Calculated properties

We ran r2SCAN on Os on Zr's site in monoclinic ZrO2 (P21/c) (net spin 1 μB at charge +3 and 2 μB at charge +2) (remark: the host also self-traps holes; such barriers missed their lab check, and real ones can be far lower) and found that its classical barrier for hole capture at charge state +2 (configuration-coordinate diagram) is 0.08 eV and its Marcus hole-capture barrier, q = +2 is 0.09 eV.
We ran r2SCAN on Ti on Hf's site in HfO2 (Pca21) (net spin 1 μB at charge -1 and 2 μB at charge -2) (remark: such barriers missed their lab check, and real ones can be far lower) and found that its Eb,n (classical, CC diagram, q = -1 before capture) is 0.01 eV and its Eb (Marcus), electron capture, q = -1 is 0.01 eV.
When Au on Si's site in alpha-quartz SiO2 (P3221) (net spin 0 μB at charge -1 and 1 μB at charge -2) is calculated with HSE06 (remark: a lower electronic state was found; one vibration describes it poorly; such barriers missed their lab check, and real ones can be far lower), the Eb,n (classical, CC diagram, q = -1 before capture) is 0.08 eV, the Eb (Marcus), electron capture, q = -1 is 0.01 eV and the Marcus hole-capture barrier, q = -2 is 1.77 eV.
We ran DD-r2SCAN on interstitial W in 4H-SiC (net spin moment: 0 μB for charge +4, 1 μB for charge +3) (remark: an unsure charge correction; such barriers missed their lab check, and real ones can be far lower) and found that its classical barrier for hole capture at charge state +3 (configuration-coordinate diagram) is 0.05 eV and its Marcus hole-capture barrier, q = +3 is 0.06 eV.
We ran HISS on Sb on Al's site in α-Al2O3 (R-3c) (net spin 1 μB at charge +1 and 0 μB at charge 0) (remark: one charge is never the lowest (negative U); such barriers missed their lab check, and real ones can be far lower) and found that its Eb,n (classical, CC diagram, q = +1 before capture) is 1.23 eV, its Eb (Marcus), electron capture, q = +1 is 1.41 eV, its classical barrier for hole capture at charge state 0 (configuration-coordinate diagram) is 2.17 eV and its Marcus hole-capture barrier, q = 0 is 1.49 eV.
When a Pt substitutional on Ga in wurtzite GaN (P63mc) (net spin moment: 2 μB for charge -1, 1 μB for charge -2) is calculated with HSE06 (remark: the carrier changes its orbital on the way; from an extrapolated curve; such barriers missed their lab check, and real ones can be far lower), the classical barrier for hole capture at charge state -2 (configuration-coordinate diagram) is 2.31 eV.
When a Re substitutional on Si in β-Si3N4 (P63/m) (net spin moment: 0 μB for charge -1, 1 μB for charge -2, metastable defect configuration for charge -2) is calculated with DD-r2SCAN (remark: one charge is never the lowest (negative U); from an extrapolated curve; such barriers missed their lab check, and real ones can be far lower), the Eb,n (classical, CC diagram, q = -1 before capture) is 0.13 eV.
We ran DD-r2SCAN on a substitutional S dopant neighboring interstitial Ni in diamond cubic Si (Fd-3m) (net spin moment: 0 μB for charge 0, 1 μB for charge -1, metastable defect configuration for charge 0) (remark: it has rearranged away from the named sites; from an extrapolated curve; such barriers missed their lab check, and real ones can be far lower) and found that its Eb,n (classical, CC diagram, q = 0 before capture) is 0.28 eV.
When a Ga vacancy defect in CuAu-I ordered In0.5Ga0.5As (net spin moment: 1 μB for charge -2, 0 μB for charge -3) is calculated with HSE06 (remark: such barriers missed their lab check, and real ones can be far lower), the Eb,n (classical, CC diagram, q = -2 before capture) is 0.02 eV.
When W on Ga's site in beta-Ga2O3 (C2/m) (on the Ga site with 6 O neighbours at a mean 2.00 Å, net spin 1 μB at charge +2 and 2 μB at charge +1) is calculated with HISS (remark: the carrier changes its orbital on the way; from an extrapolated curve; such barriers missed their lab check, and real ones can be far lower), the Eb,n (classical, CC diagram, q = +2 before capture) is 0.15 eV.
When a Zn substitutional on La in hexagonal La2O3 (net spin moment: 1 μB for charge -2, 0 μB for charge -3) is calculated with DD-r2SCAN (remark: one charge is never the lowest (negative U); such barriers missed their lab check, and real ones can be far lower), the Eb,n (classical, CC diagram, q = -2 before capture) is 0.01 eV and the Eb (Marcus), electron capture, q = -2 is 0.02 eV.
When a substitutional O dopant in diamond-cubic Ge (net spin moment: 1 μB for charge -1, 0 μB for charge -2) is calculated with HSE06 (remark: it has rearranged away from the named sites; from an extrapolated curve; such barriers missed their lab check, and real ones can be far lower), the classical barrier for hole capture at charge state -2 (configuration-coordinate diagram) is 0.38 eV.
When Ga on In's site in bixbyite In2O3 (Ia-3) (on the In site with 6 O neighbours at a mean 2.18 Å, net spin 1 μB at charge +1 and 0 μB at charge 0) is calculated with DD-r2SCAN (remark: the host also self-traps holes; from an extrapolated curve; such barriers missed their lab check, and real ones can be far lower), the classical barrier for hole capture at charge state 0 (configuration-coordinate diagram) is 0.01 eV and the Marcus hole-capture barrier, q = 0 is 0.03 eV.
We ran HISS on a Pt substitutional on Hf in ordered Hf0.5Zr0.5O2 (Pc) (net spin moment: 1 μB for charge -1, 0 μB for charge -2, metastable defect configuration for charge -2) (remark: one vibration describes it poorly; such barriers missed their lab check, and real ones can be far lower) and found that its Eb,n (classical, CC diagram, q = -1 before capture) is 0.33 eV and its Eb (Marcus), electron capture, q = -1 is 0.24 eV.